First-principles data

[r2SCAN] (100) ordered HfGe0.5Si1.5 surface (C2), film thickness 6.6 Å: WF = 4.10 eV
[r²SCAN+D3(BJ)-ATM] TiSnS2Se2 (Pm), 2D slab, 4 monolayers (remark: doubtful): cleavage energy = 0.28 J/m^2
[PBE+D3(BJ)] Hf2TiSnS8 (P2/m): lattice parameter a = 8.369 Å, lattice parameter b = 3.562 Å, unit cell dimension c = 8.523 Å, crystallographic density D_x = 5.112 g/cm³, mean distance to the closest neighbouring atom = 2.488 Å, ∠(a, c) of the conventional cell = 94.33 degrees
[r²SCAN+D3(BJ)] ordered InAs0.5P0.5 (P-4m2): mean atomic volume = 26.7 A^3/atom
[PBE] (11-20) CoCuSi4 surface (R-3m), film thickness 3.9 Å (remark: doubtful: it includes the strain energy of another functional's geometry): surface energy γ = 1.15 J/m^2
[PET-OMat-S+D3(BJ) (machine-learned potential)] ordered Sc0.25Ga0.5Al0.25N (P-42m), Si dopant on a Ga site, substitution level 1/8: substitution energy = -1.51 eV
[SevenNet-l3i5 (machine-learned potential)] BaSrHf2O6 (Cmmm): polycrystalline shear modulus in the Voigt-Reuss-Hill approximation = 93.42 GPa, Hill-averaged Young's modulus = 232.9 GPa, Γ-point frequency of the computational cell's topmost phonon branch = 774.6 cm^-1, Poisson's ratio (Hill) = 0.247, polycrystalline longitudinal elastic wave velocity v_l = 5.980 km/s, aggregate shear-wave velocity V_S = 3.467 km/s
[PBE] Si2CGe (P3m1), B dopant on a C site (site 2 of 2), 12.5% B-doped (remark: doubtful): average DOS within approximately ±0.4 eV of the Fermi level = 0.107 states/eV per atom
[PBEsol] (11-20) PbGeCSi surface (P3m1), film thickness 5.7 Å: average DOS within approximately ±0.2 eV of the Fermi level = 0.391 states/eV per atom
[LDA] WMo2S2Se4, sheet: ionisation energy = 5.75 eV
[PBE+D3(BJ)] TiSnS4 (C2/m), 2D slab, 1-layer slab: electron affinity χ = 6.28 eV
[PBE] ordered PtGe0.5Si0.5 (P21/m): average DOS within approximately ±0.2 eV of the Fermi level = 0.247 states/eV per atom
[PBEsol] In2GaN3 (P3m1), Sn dopant on an In site (site 4 of 4), substitution level 1/12: lattice parameter a = 3.416 Å, unit cell dimension c = 16.79 Å, average of the 4 shortest interatomic distances from the doping site = 2.070 Å, ΔV_atom/V_atom = 0.240 %
[r2SCAN] Ta (Im-3m): average DOS within approximately ±0.4 eV of the Fermi level = 1.222 states/eV per atom
[PBE+D4] (100) In2GaNAs2 surface (Imm2), film thickness 7.7 Å (remark: doubtful: it includes the strain energy of another functional's geometry): surface energy γ = 0.53 J/m^2
[PBE+U] CuO, (101) film, about 8 Å thick, with S for the outermost O: magnetic moment = 0.13 μ_B/atom
[r2SCAN] Zr2TaC3 (P-3m1), neutral Zr-on-Ta antisite, 24-atom cell: average DOS within approximately ±0.4 eV of the Fermi level = 0.204 states/eV per atom
[PBE+D3(BJ)] monoclinic InSe, 2D slab, 3 monolayers: calculated smallest direct gap = 1.522 eV [measured: bulk InSe (layered): smallest direct gap = 1.42 eV (optical)]
[PET-OMat-S (machine-learned potential)] ordered Ta0.5Nb0.5C (P-3m1), Bi dopant on a Nb site, substitution level 1/8: substitution energy = 6.32 eV
[LDA] YSc2InAlN5 (Imm2): harmonic average of the effective mass of holes over crystal directions = 0.420 m_0
[vdW-DF-cx] CuAl2S4 (R3m), 2D slab, 1-layer slab (remark: doubtful): WF = 6.91 eV
[PET-OMat-S+D3(BJ) (machine-learned potential)] MnBi2Se2Te2 (R-3m), 2D slab, 2 monolayers: cleavage energy = 0.36 J/m^2
[PBE] (11-20) Sn3CGe2 surface (P3m1), film thickness 8.3 Å: surface energy γ = 0.46 J/m^2
[revPBE] AlVC2 (P63mc): electron band mass = 0.61 m_0